amorphous SiO2 with 4.1 OH per nm², reaction O-H* + HfCp2Cl2 → O-Hf(C5H5)Cl2* + CpH (HfCp2Cl2 = dichlorobis(cyclopentadienyl)hafnium) at a full inhibitor layer of acetic acid (bound by AcOH + OH* → C2H3O2* + H2O; 3.4 per nm²), less one molecule per cell,, 1.45 nm² cell / r²SCAN+rVV10 (remark: not checked against measurements; one patch of a glass that a learned potential made; the slab has a lower form) / apparent barrier (transition state vs. separated reactants): 0.83 eV / barrier height measured from the adsorbed state: 1.78 eV / ΔETS, inhibited minus uninhibited surface, each at its best site: 0.76 eV / reaction energy before product desorption, relative to the separated reactants: -0.52 eV / net reaction energy with reactants and products at infinite separation: -0.06 eV
W (110), bare, reaction Hf(NMe2)4 → Hf(NMe2)3* + NMe2* (Hf(NMe2)4 = tetrakis(dimethylamido)hafnium) at a full inhibitor layer of acetic acid (bound by AcOH → C2H3O2* + ½ H2; 7.4 per nm²), less one molecule per cell,, A = 1.48 nm² per cell / rev-vdW-DF2//r²SCAN+rVV10 (remark: not checked against measurements; from a constrained structure, not a true saddle; the inhibitors move aside, over an unknown barrier) / apparent barrier (transition state vs. separated reactants): 3.68 eV / barrier height measured from the adsorbed state: 4.12 eV / ΔETS, inhibited minus uninhibited surface, each at its best site: 6.68 eV
bare Ru(0001), reaction C5H14NSi* + H2 → SiMe3(NMe2) + H* at a full inhibitor layer of (dimethylamino)trimethylsilane (bound by SiMe3(NMe2) → SiC5H14N* + ½ H2; 1.9 per nm²), 1.57 nm² cell / rev-vdW-DF2//r²SCAN+rVV10 (remark: r2SCAN+rVV10 missed its lab check on layers' densities and losses; a barrierless path may exist) / apparent barrier (transition state vs. separated reactants): 0.01 eV / largest barrier from a minimum on the path itself: 0.95 eV
amorphous Al2O3 with 7.2 OH/nm², reaction pyrrole → NC4H4* + H* (by N-H scission), A = 1.11 nm² per cell / optB88-vdW//r²SCAN+rVV10 (remark: r2SCAN+rVV10 missed its lab check on barriers; one patch of a glass that a learned potential made; the slab has a lower form) / apparent barrier (transition state vs. separated reactants): 0.41 eV
amorphous Si3N4 with 4.3 NH2 and 4.3 NH per nm², reaction [CH3O3S]* + Ru(tmm)(CO)3 → [CH3O3S]Ru(tmm)(CO)2* + CO (Ru(tmm)(CO)3 = tricarbonyl(trimethylenemethane)ruthenium) at a full inhibitor layer of methanesulfonic acid (bound by MeSO3H + NH2* → CH3SO3* + NH3; 3.4 per nm²), less one molecule per cell,, 1.16 nm² cell / optB88-vdW//r²SCAN+rVV10 (remark: not checked against measurements; an unconfirmed saddle; its edge-sharing tetrahedra may be unusually reactive; one patch of a glass that a learned potential made; the slab has a lower form) / apparent barrier (transition state vs. separated reactants): 1.04 eV / barrier height measured from the adsorbed state: 1.88 eV